Computed values

HfPtS2Se2 (space group Pm, No. 6), under uniaxial strain of -3% in the [010] direction
functional: SevenNet-0+D3(BJ) (machine-learned potential)
ΔE vs. the undeformed cell: 4.337 meV atom⁻¹
σ (uniaxial, tension positive): -2.273 GPa

HPbOCl (space group Pnma), +2.25% shear strain between [001] and [010]
functional: LDA
ΔE vs. the undeformed cell: 0.188 meV atom⁻¹
τ: 0.177 GPa

H6Mg2Os (space group Fm-3m, No. 225), (111) plane strained biaxially by +2%
functional: PBEsol
ΔE vs. the undeformed cell: 3.202 meV atom⁻¹
mean in-plane normal stress in the tension-positive convention: 3.322 GPa

Hf2SSe3 (space group P3m1, No. 156), under uniaxial strain of -1.2% in the [11-20] direction
functional: PET-OMat-S+D3(BJ) (machine-learned potential)
ΔE vs. the undeformed cell: 1.170 meV atom⁻¹
σ (uniaxial, tension positive): -1.364 GPa

NbO6Sn2Ti (space group I4mm, No. 107), (001) plane strained biaxially by +3%
functional: PBEsol
remark: doubtful
ΔE vs. the undeformed cell: 11.74 meV atom⁻¹

AsGaPTl (space group P3m1, No. 156), under uniaxial strain of -1% in the [0001] direction
functional: PBEsol
ΔE vs. the undeformed cell: 0.978 meV atom⁻¹
σ (uniaxial, tension positive): -1.169 GPa

GeO8Pb7 (space group Cm, No. 8), +2% biaxial strain in (001), no Poisson relaxation
functional: rev-vdW-DF2
ΔE vs. the undeformed cell: 3.943 meV atom⁻¹
mean in-plane normal stress in the tension-positive convention: 1.928 GPa

Al3AsP2 (space group P3m1, No. 156), (10-10) plane strained biaxially by +1.5%
functional: PBEsol
ΔE vs. the undeformed cell: 4.571 meV atom⁻¹
mean in-plane normal stress in the tension-positive convention: 2.314 GPa